{"formula": "B₂Ga₂P₅Sb", "sg": "Cm, monoclinic", "case": "on the lattice of Ga2AlB2P5", "xc": "PBEsol", "mean density of states in a window of roughly ±0.2 eV centred on E_F [states/eV per atom]": 0.240}
{"formula": "scandium sesquitelluride", "sg": "C2/c, monoclinic", "case": "at 6 GPa", "xc": "WC", "mean density of states in a window of roughly ±0.2 eV centred on E_F [states/eV per atom]": 0.115}
{"formula": "Ag₆AlCd", "sg": "P4/mmm, tetragonal", "xc": "r²SCAN", "mean density of states in a window of roughly ±0.2 eV centred on E_F [states/eV per atom]": 0.264}
{"formula": "Al₂B", "sg": "P6₃/mmc, hexagonal", "xc": "SCAN+rVV10", "remark": "doubtful", "mean density of states in a window of roughly ±0.2 eV centred on E_F [states/eV per atom]": 0.373}
{"formula": "AuPd₄", "sg": "C2/m, monoclinic", "xc": "HSE06", "remark": "doubtful: this method may have relaxed the cell to another structure than the given one", "mean density of states in a window of roughly ±0.2 eV centred on E_F [states/eV per atom]": 0.952}
{"formula": "AlMo", "sg": "Pmma, orthorhombic", "xc": "PBEsol", "mean density of states in a window of roughly ±0.2 eV centred on E_F [states/eV per atom]": 0.578, "Fermi velocity averaged over the Fermi surface [10⁵ m/s]": 5.045}
{"formula": "Au2Al", "sg": "C2/m", "xc": "PBEsol", "mean density of states in a window of roughly ±0.2 eV centred on E_F [states/eV per atom]": 0.250}
{"formula": "AlCa₂Sr", "sg": "P4/mmm, tetragonal", "xc": "LDA", "mean density of states in a window of roughly ±0.2 eV centred on E_F [states/eV per atom]": 1.011, "Fermi velocity averaged over the Fermi surface [10⁵ m/s]": 3.274}